Relaxed structures from a DFT study of Cr on Ga's site at the threading edge (a-type) dislocation in GaN (P63mc)

They can include metastable forms and reference structures, such as a clean host or a free molecule. Learned potentials proposed many of the starting structures, and made any amorphous part.

The defect in the dipole's cell (CrGa339N340, net moment 3 μB), relaxed in r2SCAN:
680
Lattice="27.1075 0 -0.0001 1.6682 27.6389 -0.0003 0 0 10.3674" pbc="T T T"
Ga 19.48 0.185 0.002
Ga 22.838 0.226 0.001
Ga 16.118 0.281 0.002
Ga 26.238 0.381 0.001
Ga 12.715 0.484 0.001
Ga 2.54 0.556 0
Ga 5.941 0.696 0
Ga 9.312 0.67 0.001
Ga 7.633 3.458 -0.001
Ga 10.703 17.377 -0.001
Ga 18.435 19.758 0.001
Ga 15.429 19.964 0
Ga 2.881 20.086 -0.001
Ga 12.335 20.104 0
Ga 6.032 20.169 -0.001
Ga 9.193 20.175 0
Ga 24.761 22.527 0
Ga 17.524 22.565 0.003
Ga 14.174 22.767 -0.001
Ga 7.614 22.909 -0.001
Ga 10.885 22.881 -0.001
Ga 19.427 25.119 0.01
Ga 22.851 25.091 0.01
Ga 16.001 25.348 0.003
Ga 26.285 25.284 0.003
Ga 2.579 25.461 0.001
Ga 12.617 25.536 0.001
Ga 5.946 25.591 0
Ga 9.279 25.621 0
Ga 21.166 19.154 0.114
N 18.025 8.426 1.946
N 21.158 8.381 1.945
N 24.296 8.43 1.945
N 14.93 8.562 1.945
N 27.402 8.572 1.943
N 3.317 8.798 1.935
N 11.913 8.777 1.938
N 6.134 9.195 1.886
N 9.095 9.175 1.889
N 19.626 11.176 1.936
N 22.693 11.174 1.936
N 16.586 11.307 1.938
N 25.739 11.304 1.937
N 1.625 11.535 1.936
N 13.597 11.529 1.938
N 4.561 11.829 1.921
N 10.667 11.817 1.923
N 7.618 11.942 1.917
N 21.158 13.922 1.923
N 18.144 14.035 1.929
N 24.178 14.022 1.927
N 15.175 14.288 1.937
N 27.15 14.28 1.935
N 3.021 14.523 1.933
N 12.201 14.522 1.934
N 6.072 14.659 1.931
N 9.158 14.659 1.932
N 19.674 16.721 1.91
N 22.646 16.701 1.907
N 16.75 17.04 1.936
N 25.571 17.019 1.933
N 1.459 17.243 1.938
N 13.758 17.255 1.94
N 4.515 17.384 1.939
N 7.614 17.433 1.94
N 10.709 17.39 1.94
N 21.168 19.484 1.901
N 18.412 19.779 1.931
N 23.908 19.751 1.927
N 26.899 19.949 1.938
N 15.416 19.977 1.941
N 2.887 20.088 1.944
N 12.33 20.108 1.946
N 6.033 20.167 1.946
N 9.192 20.175 1.947
N 21.118 22.326 1.927
N 19.481 0.166 1.969
N 22.836 0.2 1.967
N 16.122 0.256 1.969
N 26.236 0.346 1.964
N 2.537 0.521 1.965
N 12.719 0.452 1.968
N 9.314 0.647 1.972
N 5.941 0.673 1.971
N 17.84 2.915 1.963
N 21.152 2.887 1.962
N 24.482 2.946 1.961
N 14.498 3.033 1.965
N 0.75 3.085 1.962
N 11.095 3.236 1.969
N 4.168 3.274 1.967
N 7.634 3.447 1.982
N 19.527 5.624 1.956
N 22.786 5.631 1.955
N 16.265 5.696 1.958
N 26.066 5.716 1.956
N 12.963 5.848 1.963
N 2.286 5.877 1.961
N 9.559 6.122 1.974
N 5.703 6.15 1.972
N 17.537 22.546 1.97
N 24.749 22.507 1.967
N 28.129 22.7 1.957
N 4.333 22.835 1.956
N 14.176 22.75 1.96
N 7.613 22.895 1.956
N 10.885 22.867 1.957
N 19.431 25.108 1.979
N 22.847 25.079 1.979
N 16.005 25.318 1.969
N 26.283 25.25 1.966
N 2.577 25.428 1.962
N 12.619 25.512 1.965
N 5.944 25.566 1.962
N 9.279 25.6 1.964
Ga 19.49 2.017 2.592
Ga 22.826 2.048 2.592
Ga 16.148 2.106 2.593
Ga 26.198 2.183 2.592
Ga 12.759 2.298 2.595
Ga 2.495 2.36 2.595
Ga 5.926 2.533 2.598
Ga 9.334 2.508 2.598
Ga 21.157 4.729 2.59
Ga 17.879 4.759 2.591
Ga 24.444 4.787 2.59
Ga 0.66 4.92 2.59
Ga 14.579 4.875 2.591
Ga 4.055 5.111 2.595
Ga 11.203 5.077 2.596
Ga 7.643 5.313 2.635
Ga 16.431 7.535 2.592
Ga 19.577 7.464 2.591
Ga 22.742 7.47 2.59
Ga 25.898 7.552 2.591
Ga 1.9 7.699 2.591
Ga 13.332 7.676 2.593
Ga 4.911 7.911 2.591
Ga 10.319 7.889 2.593
Ga 21.159 10.213 2.589
Ga 18.069 10.261 2.59
Ga 24.253 10.264 2.589
Ga 15.021 10.403 2.59
Ga 27.309 10.411 2.589
Ga 3.196 10.637 2.586
Ga 12.03 10.622 2.587
Ga 6.114 10.983 2.585
Ga 9.114 10.969 2.586
Ga 19.623 12.998 2.585
Ga 22.694 12.996 2.585
Ga 16.589 13.14 2.587
Ga 25.735 13.135 2.586
Ga 1.608 13.378 2.585
Ga 13.614 13.375 2.586
Ga 4.58 13.64 2.588
Ga 10.645 13.631 2.588
Ga 7.615 13.741 2.588
Ga 21.156 15.726 2.577
Ga 24.194 15.838 2.58
Ga 18.127 15.854 2.581
Ga 15.185 16.133 2.586
Ga 27.139 16.122 2.584
Ga 3.025 16.35 2.588
Ga 12.196 16.351 2.589
Ga 6.076 16.478 2.589
Ga 9.151 16.478 2.59
Ga 19.709 18.531 2.562
Ga 22.612 18.505 2.559
Ga 16.846 18.886 2.589
Ga 25.472 18.86 2.586
Ga 1.38 19.077 2.588
Ga 13.834 19.091 2.59
Ga 4.479 19.213 2.588
Ga 10.744 19.22 2.59
Ga 7.614 19.262 2.589
Ga 19.186 21.508 2.56
Ga 23.103 21.466 2.561
Ga 26.51 21.75 2.581
Ga 15.786 21.784 2.584
Ga 2.716 21.911 2.585
Ga 12.495 21.935 2.587
Ga 5.988 21.997 2.587
Ga 9.24 22.006 2.588
Ga 21.133 24.176 2.574
Ga 24.612 24.334 2.59
Ga 17.665 24.378 2.591
Ga 28.028 24.526 2.589
Ga 14.266 24.584 2.59
Ga 4.29 24.668 2.589
Ga 7.617 24.731 2.59
Ga 10.928 24.704 2.59
Ga 22.83 26.94 2.592
Ga 19.455 26.97 2.593
Ga 26.235 27.087 2.592
Ga 16.049 27.161 2.593
Ga 2.537 27.262 2.592
Ga 5.933 27.41 2.592
Ga 9.289 27.448 2.593
Ga 12.648 27.358 2.593
Ga 7.609 8.457 2.716
N 21.158 4.744 4.548
N 17.882 4.773 4.549
N 24.442 4.805 4.548
N 0.654 4.942 4.549
N 16.438 7.531 4.537
N 19.579 7.464 4.538
N 22.74 7.472 4.537
N 25.89 7.551 4.535
N 1.88 7.689 4.53
N 13.35 7.663 4.533
N 4.874 7.885 4.52
N 10.353 7.862 4.523
N 7.607 8.16 4.509
N 18.063 10.249 4.531
N 21.159 10.205 4.531
N 24.258 10.254 4.53
N 15.013 10.383 4.531
N 27.316 10.393 4.53
N 3.205 10.618 4.526
N 12.021 10.6 4.528
N 6.128 10.941 4.503
N 9.098 10.925 4.505
N 19.615 12.981 4.522
N 22.7 12.98 4.522
N 16.572 13.117 4.526
N 25.752 13.114 4.524
N 1.624 13.356 4.528
N 13.597 13.351 4.529
N 4.595 13.617 4.52
N 10.629 13.606 4.522
N 7.614 13.72 4.517
N 21.155 15.7 4.506
N 18.106 15.824 4.513
N 24.213 15.81 4.511
N 15.175 16.11 4.53
N 27.149 16.101 4.527
N 3.035 16.333 4.529
N 12.186 16.332 4.531
N 6.08 16.465 4.528
N 9.147 16.464 4.529
N 22.64 18.447 4.472
N 19.677 18.47 4.476
N 25.459 18.841 4.526
N 16.858 18.864 4.53
N 1.374 19.064 4.535
N 13.839 19.076 4.537
N 4.478 19.207 4.537
N 10.745 19.212 4.538
N 7.614 19.257 4.538
N 2.71 21.922 4.548
N 12.501 21.942 4.55
N 5.987 22.007 4.547
N 9.242 22.014 4.548
N 19.49 2.039 4.557
N 16.146 2.13 4.558
N 22.828 2.073 4.555
N 26.199 2.215 4.554
N 12.757 2.327 4.56
N 2.495 2.393 4.558
N 9.331 2.531 4.569
N 5.927 2.557 4.568
N 14.584 4.892 4.552
N 4.05 5.137 4.558
N 11.207 5.101 4.561
N 7.639 5.325 4.593
N 19.207 21.525 4.557
N 23.075 21.493 4.555
N 15.799 21.792 4.556
N 26.496 21.761 4.553
N 21.135 24.181 4.568
N 17.668 24.408 4.562
N 24.608 24.368 4.56
N 14.267 24.608 4.556
N 28.026 24.556 4.553
N 4.291 24.693 4.553
N 10.929 24.723 4.554
N 7.618 24.751 4.553
N 19.455 26.991 4.564
N 22.829 26.963 4.564
N 26.237 27.121 4.557
N 16.046 27.192 4.56
N 2.539 27.297 4.556
N 5.936 27.438 4.558
N 12.645 27.385 4.56
N 9.289 27.471 4.56
Ga 19.48 0.19 5.186
Ga 22.838 0.229 5.185
Ga 16.119 0.283 5.186
Ga 26.238 0.381 5.184
Ga 12.716 0.483 5.185
Ga 2.539 0.555 5.184
Ga 5.941 0.696 5.184
Ga 9.312 0.669 5.184
Ga 17.84 2.935 5.182
Ga 21.154 2.907 5.182
Ga 24.483 2.972 5.181
Ga 0.749 3.116 5.181
Ga 14.498 3.058 5.182
Ga 4.168 3.308 5.181
Ga 11.094 3.267 5.182
Ga 7.633 3.458 5.183
Ga 19.529 5.633 5.179
Ga 22.785 5.641 5.179
Ga 16.27 5.704 5.178
Ga 26.063 5.728 5.176
Ga 2.279 5.89 5.172
Ga 12.969 5.857 5.173
Ga 9.556 6.146 5.17
Ga 5.705 6.18 5.169
Ga 18.026 8.418 5.181
Ga 21.158 8.377 5.18
Ga 24.295 8.424 5.18
Ga 14.934 8.547 5.181
Ga 27.399 8.559 5.18
Ga 3.309 8.776 5.178
Ga 11.921 8.754 5.18
Ga 6.164 9.139 5.157
Ga 9.062 9.117 5.159
Ga 19.621 11.161 5.18
Ga 22.697 11.161 5.18
Ga 16.575 11.287 5.18
Ga 25.749 11.286 5.179
Ga 1.636 11.513 5.177
Ga 13.586 11.505 5.178
Ga 4.58 11.801 5.173
Ga 10.646 11.788 5.174
Ga 7.617 11.917 5.172
Ga 21.158 13.9 5.177
Ga 18.128 14.009 5.179
Ga 24.193 13.998 5.178
Ga 15.159 14.264 5.178
Ga 27.166 14.258 5.176
Ga 3.038 14.502 5.179
Ga 12.184 14.499 5.18
Ga 6.078 14.644 5.178
Ga 9.15 14.643 5.179
Ga 19.658 16.674 5.174
Ga 22.66 16.657 5.173
Ga 16.741 17.019 5.178
Ga 25.579 17 5.176
Ga 1.466 17.226 5.181
Ga 13.75 17.235 5.182
Ga 4.52 17.374 5.182
Ga 7.613 17.426 5.182
Ga 10.703 17.378 5.183
Ga 23.864 19.731 5.177
Ga 18.452 19.756 5.181
Ga 26.877 19.939 5.183
Ga 15.436 19.964 5.185
Ga 2.877 20.086 5.183
Ga 12.339 20.103 5.184
Ga 6.031 20.168 5.183
Ga 9.194 20.175 5.183
Ga 21.122 22.322 5.245
Ga 24.727 22.53 5.182
Ga 17.557 22.567 5.185
Ga 28.119 22.722 5.181
Ga 14.185 22.766 5.183
Ga 4.33 22.853 5.182
Ga 7.614 22.909 5.182
Ga 10.889 22.88 5.183
Ga 19.434 25.129 5.189
Ga 22.845 25.101 5.188
Ga 16.005 25.346 5.187
Ga 26.282 25.282 5.187
Ga 2.577 25.459 5.184
Ga 12.619 25.535 5.184
Ga 5.945 25.59 5.183
Ga 9.28 25.62 5.184
Ga 21.165 19.182 5.304
N 26.236 0.346 7.148
N 2.537 0.521 7.149
N 17.84 2.915 7.146
N 21.152 2.887 7.145
N 24.482 2.946 7.145
N 14.499 3.033 7.148
N 0.75 3.085 7.146
N 19.527 5.624 7.139
N 22.786 5.63 7.139
N 16.265 5.696 7.142
N 26.066 5.715 7.14
N 12.963 5.848 7.147
N 2.286 5.877 7.144
N 18.025 8.426 7.13
N 21.158 8.381 7.129
N 24.296 8.43 7.129
N 14.93 8.562 7.129
N 27.402 8.572 7.127
N 3.317 8.797 7.118
N 11.913 8.777 7.121
N 6.134 9.195 7.07
N 9.095 9.175 7.073
N 19.626 11.175 7.12
N 22.693 11.174 7.119
N 16.586 11.306 7.122
N 25.739 11.303 7.12
N 1.625 11.535 7.12
N 13.597 11.529 7.122
N 4.561 11.829 7.104
N 10.667 11.817 7.106
N 7.618 11.942 7.101
N 21.158 13.921 7.107
N 18.143 14.033 7.112
N 24.179 14.02 7.111
N 15.175 14.287 7.121
N 27.15 14.28 7.119
N 3.021 14.523 7.117
N 12.201 14.522 7.118
N 6.072 14.659 7.115
N 9.158 14.659 7.116
N 19.672 16.716 7.094
N 22.648 16.697 7.091
N 16.75 17.04 7.119
N 25.571 17.019 7.116
N 1.459 17.243 7.121
N 13.758 17.255 7.123
N 4.515 17.384 7.123
N 7.614 17.434 7.123
N 10.709 17.39 7.124
N 21.167 19.469 7.096
N 18.414 19.781 7.114
N 23.907 19.753 7.109
N 26.899 19.949 7.121
N 15.416 19.977 7.125
N 2.886 20.088 7.127
N 12.33 20.108 7.129
N 6.033 20.167 7.129
N 9.192 20.175 7.13
N 17.544 22.545 7.149
N 24.744 22.507 7.146
N 28.129 22.701 7.139
N 4.333 22.835 7.139
N 14.176 22.751 7.142
N 7.613 22.895 7.139
N 10.885 22.867 7.14
N 26.282 25.249 7.15
N 2.577 25.428 7.145
N 12.62 25.511 7.149
N 5.944 25.566 7.146
N 9.279 25.6 7.148
N 19.481 0.165 7.153
N 22.835 0.2 7.151
N 16.122 0.255 7.153
N 12.719 0.452 7.152
N 9.314 0.647 7.155
N 5.941 0.673 7.154
N 11.095 3.236 7.153
N 4.168 3.274 7.151
N 7.634 3.447 7.166
N 9.559 6.122 7.158
N 5.703 6.15 7.156
N 21.126 22.308 7.216
N 19.437 25.105 7.162
N 22.844 25.077 7.162
N 16.006 25.317 7.152
Ga 19.707 18.525 7.746
Ga 22.614 18.501 7.743
Ga 19.49 2.017 7.777
Ga 22.826 2.048 7.776
Ga 16.148 2.106 7.777
Ga 26.198 2.183 7.776
Ga 12.759 2.298 7.779
Ga 2.495 2.36 7.778
Ga 5.926 2.533 7.782
Ga 9.334 2.508 7.782
Ga 21.157 4.729 7.774
Ga 17.879 4.758 7.775
Ga 24.444 4.786 7.774
Ga 0.66 4.919 7.774
Ga 14.579 4.875 7.775
Ga 4.055 5.111 7.779
Ga 11.203 5.076 7.78
Ga 7.643 5.313 7.818
Ga 16.431 7.535 7.776
Ga 19.577 7.463 7.775
Ga 22.742 7.47 7.774
Ga 25.898 7.552 7.774
Ga 1.9 7.699 7.775
Ga 13.332 7.676 7.777
Ga 4.911 7.911 7.775
Ga 10.319 7.889 7.777
Ga 21.159 10.213 7.773
Ga 18.068 10.261 7.774
Ga 24.253 10.264 7.773
Ga 15.021 10.403 7.774
Ga 27.309 10.411 7.773
Ga 3.196 10.637 7.769
Ga 12.03 10.622 7.771
Ga 6.114 10.983 7.769
Ga 9.114 10.969 7.77
Ga 19.623 12.997 7.769
Ga 22.694 12.995 7.769
Ga 16.589 13.139 7.771
Ga 25.736 13.134 7.769
Ga 1.608 13.378 7.769
Ga 13.614 13.375 7.77
Ga 4.58 13.64 7.771
Ga 10.645 13.631 7.772
Ga 7.615 13.741 7.771
Ga 21.156 15.725 7.76
Ga 24.195 15.836 7.763
Ga 18.125 15.852 7.764
Ga 15.185 16.133 7.77
Ga 27.14 16.122 7.768
Ga 3.025 16.35 7.772
Ga 12.196 16.351 7.773
Ga 6.076 16.478 7.773
Ga 9.151 16.478 7.773
Ga 16.846 18.886 7.772
Ga 25.472 18.859 7.769
Ga 1.38 19.077 7.772
Ga 13.833 19.091 7.774
Ga 4.479 19.213 7.772
Ga 10.744 19.22 7.773
Ga 7.614 19.262 7.773
Ga 19.168 21.503 7.782
Ga 23.125 21.462 7.784
Ga 26.513 21.75 7.764
Ga 15.784 21.784 7.766
Ga 2.717 21.911 7.768
Ga 12.494 21.935 7.77
Ga 5.988 21.997 7.771
Ga 9.24 22.006 7.771
Ga 21.135 24.18 7.782
Ga 24.612 24.335 7.775
Ga 17.666 24.378 7.776
Ga 28.029 24.526 7.773
Ga 14.266 24.584 7.774
Ga 4.29 24.668 7.773
Ga 7.617 24.731 7.774
Ga 10.928 24.704 7.774
Ga 22.83 26.94 7.777
Ga 19.455 26.968 7.778
Ga 26.235 27.087 7.776
Ga 16.049 27.161 7.777
Ga 2.537 27.262 7.776
Ga 5.933 27.41 7.776
Ga 9.289 27.448 7.776
Ga 12.648 27.358 7.777
Ga 7.609 8.457 7.9
N 19.49 2.036 9.741
N 16.147 2.129 9.741
N 22.827 2.071 9.739
N 26.199 2.215 9.737
N 12.756 2.328 9.744
N 2.496 2.394 9.742
N 21.157 4.744 9.732
N 17.882 4.772 9.733
N 24.442 4.804 9.731
N 0.654 4.942 9.733
N 14.584 4.892 9.735
N 4.05 5.138 9.742
N 11.207 5.101 9.744
N 16.439 7.53 9.721
N 19.579 7.464 9.722
N 22.74 7.471 9.721
N 25.89 7.551 9.719
N 1.881 7.689 9.714
N 13.35 7.662 9.717
N 4.874 7.885 9.704
N 10.353 7.862 9.707
N 7.607 8.16 9.692
N 18.063 10.249 9.715
N 21.159 10.205 9.714
N 24.258 10.253 9.714
N 15.013 10.383 9.715
N 27.316 10.393 9.713
N 3.205 10.617 9.709
N 12.021 10.599 9.712
N 6.128 10.941 9.686
N 9.098 10.924 9.689
N 19.615 12.982 9.706
N 22.7 12.98 9.705
N 16.571 13.116 9.709
N 25.753 13.112 9.708
N 1.625 13.355 9.711
N 13.597 13.35 9.713
N 4.596 13.616 9.704
N 10.629 13.606 9.706
N 7.614 13.72 9.701
N 21.155 15.703 9.69
N 18.103 15.823 9.697
N 24.216 15.808 9.694
N 15.172 16.108 9.713
N 27.152 16.099 9.711
N 3.037 16.332 9.713
N 12.184 16.331 9.714
N 6.08 16.464 9.712
N 9.146 16.463 9.713
N 22.653 18.446 9.656
N 19.665 18.47 9.661
N 25.471 18.836 9.708
N 16.847 18.861 9.712
N 1.38 19.062 9.719
N 13.833 19.075 9.721
N 4.48 19.207 9.72
N 10.743 19.211 9.722
N 7.614 19.257 9.721
N 15.774 21.793 9.737
N 26.522 21.762 9.734
N 2.718 21.922 9.731
N 12.494 21.942 9.733
N 5.988 22.007 9.73
N 9.24 22.014 9.731
N 17.658 24.409 9.745
N 24.617 24.368 9.744
N 14.263 24.61 9.74
N 28.03 24.558 9.737
N 4.292 24.693 9.736
N 10.927 24.724 9.738
N 7.618 24.752 9.736
N 19.454 26.986 9.749
N 22.829 26.957 9.748
N 26.238 27.123 9.74
N 16.044 27.194 9.744
N 2.54 27.298 9.739
N 5.936 27.438 9.742
N 12.644 27.386 9.744
N 9.289 27.472 9.743
N 9.331 2.532 9.752
N 5.927 2.557 9.752
N 7.639 5.325 9.777
N 19.129 21.539 9.771
N 23.159 21.5 9.767
N 21.131 24.169 9.774
Ga 6.164 9.139 10.341
Ga 9.062 9.117 10.343
Cr 21.123 22.253 10.34
Ga 17.84 2.934 10.366
Ga 21.153 2.906 10.366
Ga 24.483 2.971 10.365
Ga 0.749 3.116 10.365
Ga 14.498 3.058 10.365
Ga 4.168 3.308 10.365
Ga 11.094 3.267 10.365
Ga 19.53 5.632 10.363
Ga 22.785 5.641 10.362
Ga 16.27 5.704 10.362
Ga 26.062 5.727 10.36
Ga 2.279 5.89 10.355
Ga 12.969 5.857 10.357
Ga 9.556 6.146 10.354
Ga 5.705 6.18 10.353
Ga 18.026 8.418 10.365
Ga 21.158 8.377 10.364
Ga 24.295 8.424 10.363
Ga 14.934 8.546 10.365
Ga 27.399 8.559 10.363
Ga 3.309 8.776 10.362
Ga 11.921 8.754 10.364
Ga 19.621 11.162 10.364
Ga 22.697 11.161 10.363
Ga 16.575 11.287 10.364
Ga 25.75 11.286 10.363
Ga 1.636 11.513 10.361
Ga 13.586 11.505 10.362
Ga 4.58 11.801 10.357
Ga 10.646 11.787 10.358
Ga 7.617 11.917 10.356
Ga 21.158 13.901 10.361
Ga 18.127 14.008 10.363
Ga 24.194 13.997 10.362
Ga 15.158 14.263 10.361
Ga 27.167 14.257 10.36
Ga 3.038 14.501 10.362
Ga 12.183 14.499 10.363
Ga 6.079 14.644 10.362
Ga 9.15 14.642 10.363
Ga 19.654 16.671 10.358
Ga 22.665 16.655 10.357
Ga 16.737 17.018 10.362
Ga 25.583 16.998 10.36
Ga 1.468 17.225 10.365
Ga 13.748 17.234 10.366
Ga 4.521 17.373 10.366
Ga 7.613 17.425 10.366
Ga 23.884 19.732 10.364
Ga 26.886 19.938 10.366
Ga 28.13 22.722 10.365
Ga 4.333 22.853 10.366
